Simulation summary

Crystal; Symmetry; Case; Functional; Remark; Formation energy [eV per atom]
Mg2Cd2ZnS5; No. 8; -; PBEsol; -; -0.97
Co3AgPt2Sb6; R-3; -; HSE06; doubtful: it includes the strain energy of another functional's geometry; -0.13
RuSn2; P4/mmm; -; HSE06; doubtful: it includes the strain energy of another functional's geometry; -0.20
K2GeBr4; No. 139; -; PBEsol; -; -1.36
MoNi2Zn; No. 123; -; LDA; doubtful: it includes the strain energy of another functional's geometry; -0.19
SrOsF6; No. 148; -; r2SCAN; -; -2.78
BaCa5ZrO8; No. 71; -; r2SCAN; -; -3.25
NbNi2Pt3Al2; No. 156; -; MS-B86bl; doubtful: it includes the strain energy of another functional's geometry; -0.64
GeIrF6; No. 143; -; MS-B86bl; doubtful: it includes the strain energy of another functional's geometry; -1.46
SrCa2Sn4; No. 71; -; PBEsol; -; -0.60
Nb3Cr; P63/mmc; -; optB88-vdW; doubtful: it includes the strain energy of another functional's geometry; 0.17
Zr2HgAl; No. 123; -; PBEsol; -; -0.41
Ni3In2Bi; P6/mmm; P6/mmm order with 33% unlike pairs; PBEsol; -; -0.10
Cs4Ag4Tl4BiSb3; No. 160; -; PET-OMat-S (machine-learned potential); -; -0.23
MgCuS2; P3m1; -; LDA; -; -0.77
Sc3Ga2Al2N7; No. 160; -; r2SCAN; -; -1.34
Ca2GeSb2; No. 36; -; PBEsol+D3(BJ); doubtful: it includes the strain energy of another functional's geometry; -0.71
Au3Ag4Cu2Sn3; No. 156; -; r2SCAN+D3(BJ); -; 0.15
SrNiMnGe2; No. 119; -; SCAN; doubtful: it includes the strain energy of another functional's geometry; -0.49
Co2Cu4AgTi; Pmm2; -; RPA@PBEsol; doubtful: it includes the strain energy of another functional's geometry; 0.08
Au7Pd2In2; No. 71; -; SCAN+rVV10; doubtful: it includes the strain energy of another functional's geometry; -0.22
BaLaSe2F; No. 129; -; r2SCAN; -; -2.88
Rh4Ni; R-3m; -; PBEsol; -; 0.03
Rb3NbSe2Te2; No. 42; -; PBEsol; -; -0.91